First-principles data

## PtNiCu$_{6}$ (P4/mmm, No. 123)
DFT-PBE results
formation energy: -0.06 eV/atom

## orthorhombic calcium dibromide
DFT-HSE06 results
computed smallest direct gap: 5.817 eV

## MgAc4HgGe2 (R-3m)
DFT-r2SCAN results
density of states within about 0.2 eV of the Fermi level: 0.863 states/eV per atom

## LuGaPAs (Pmm2), +0.8% biaxial strain in the (010) plane
DFT-PBEsol results
volume: 25.7 Å³/atom

## HfTiFe$_{2}$H$_{2}$ (Amm2, No. 38), (001) in-plane biaxial strain of +0.8%
DFT-PBE results
longest distance from Hf to its first shell of neighbours: 2.363 Å
strain normal to the (001) plane: -0.820 %

## Ta2ZnSn (Pmmm), -0.8% biaxial strain in the (001) plane
SCAN results
density of states within about 0.2 eV of the Fermi level: 0.489 states/eV per atom

## Zn2SSe (P3m1), at 3 GPa
DFT-PBEsol results
volume: 20.0 Å³/atom

## SnHg$_{3}$Se$_{3}$Te (P4mm, No. 99)
DFT (LDA) results
formation energy: -0.18 eV/atom

## AuAgHg2 (Pmm2), -0.75% biaxial strain in the (001) plane
DFT-PBEsol results
longest distance from Ag to its first shell of neighbours: 3.065 Å
strain normal to the (001) plane: 1.226 %

## HfSnO$_{4}$ (Cmmm, No. 65), -1% uniaxial deformation along [010]
DFT-PBE results
lattice constant a: 6.840 Å
lattice constant b: 6.829 Å
lattice constant c: 3.233 Å
density: 7.943 g/cm³
mean distance to the nearest neighbour: 2.087 Å
shortest distance from O to its first shell of neighbours: 2.084 Å

## IrMn (P4/mmm, No. 123), +3% [110] uniaxial strain, lateral dimensions fixed
LAK results
remark: doubtful
net magnetic moment: 1.58 μB/atom

## Ag2BrI (R3m)
DFT-PBEsol results
lowest optical phonon at the zone centre (negative if imaginary): 17.00 cm⁻¹

## ScCdInC2 (P-4m2)
TPSS results
volume: 17.5 Å³/atom

## molybdenum sulfoselenide (MoSeS) (C2/m, No. 12)
r2SCAN+D3(BJ) results
hole mass (harmonic mean over directions): 0.832 m_e

## MnFeNi2 (I-4m2), +1.2% biaxial strain in the (001) plane
DFT-PBEsol results
remark: not the ground state
volume: 11.3 Å³/atom

## fluorite-type AuGa$_{2}$
r2SCAN+D3(BJ) results
bulk modulus: 90 GPa